Computed values

| formula | space group | functional | result |
|---|---|---|---|
| TiCu2Se3 | C2/m | strained cells' levels (r2SCAN, without spin-orbit coupling) | electron deformation potential 1.2 eV |
| Co6Si2B | P-62m | DFT (r2SCAN) | net magnetization 0.00 μB/atom |
| AlB2-type uranium disilicide | - | time-dependent r2SCAN | energy of the dominant peak in the electron energy-loss spectrum from time-dependent DFT 17.5 eV |
| ZnHg2Te3(010) | Imm2 | r2SCAN+rVV10 | surface energy per unit area 0.27 J m-2 |
| Sn3Ca9O2 | P-3m1 | AMSET without the carriers' screening of phonons (r2SCAN's bands fitted to HSE06's, with spin-orbit coupling) | ratio of POP to total scattering rate for electrons in the pristine crystal at T = 600 K 97 %; AMSET peak σS² along the most favourable axis divided by σS² along the least favourable axis at equal n-type doping and 600 K 1.0; n-type PF_max at 600 K (AMSET, best axis) 17.3 μW/(cm K²); σ (AMSET, n_e = 10¹⁹ cm⁻³, T = 600 K) 222 S/cm; μ_e (n = 10¹⁹ cm⁻³, 600 K, AMSET) 138 cm²/(V s) |
| Sc5P4S | I4/m | r2SCAN, with independent particles | extinction coefficient k of the film at 365 nm 1.89; index of refraction of the film at 365 nm 2.85 |
| Sn3Ti2 | P4/m | DFT-PBEsol | D_calc 7.46 g cm⁻³; ΔE vs. competing phases 198 meV per atom; electronic DOS g(E_F) 1.02 per eV per atom |
| K2SiN2 | Ibam | hybrid DFT (HSE06) | calculated band gap 3.22 eV |
| ZrHf2Ge2(201) | P4/mbm | DFT (r2SCAN) | surface energy per unit area 1.88 J m-2 |
| ZrHfO(110) | P21/c | DFT (r2SCAN) | electron work function 3.16 eV |
| AlPtHo | Pnma | DFT (r2SCAN) | bulk resistivity at room temperature 31.2 μΩ cm |
| Y4Ba3O9(11-26) | R3 | DFT (r2SCAN) | surface energy per unit area 1.09 J m-2 |